Computed values

compound & symmetry & method & result \\
\hline
ZrCuGa & P63/mmc & DFT (r2SCAN) & relative change in cell parameter a (%) for a relative volume change of 1% 0.25; relative change in cell parameter c (%) for a relative volume change of 1% 0.49 \\
Mn2Ti3O8 & C2/m & r2SCAN+U & relative change in cell parameter a (%) for a relative volume change of 1% 0.35; percent change in lattice parameter b per 1% change in volume 0.25; relative change in cell parameter c (%) for a relative volume change of 1% 0.27 \\